Calculated properties

GFN1-xTB (tight binding) gives a sheet of WMoSe4 (+0.5% biaxial strain in its plane) a hole conductivity effective mass (directional harmonic mean) of 0.949 mₑ, a ΔE vs. the undeformed cell of 0.547 meV/atom and a mean in-plane 2D stress (positive = tensile) of 0.534 N/m.

DFT-PBE predicts that orthorhombic TiSiO4 in Cmmm (+1% biaxial strain in the (001) plane) has a hole conductivity effective mass (directional harmonic mean) of 2.110 mₑ, a ΔE vs. the undeformed cell of 2.270 meV/atom and a half-trace of the in-plane stress tensor (compression negative) of 3.809 GPa.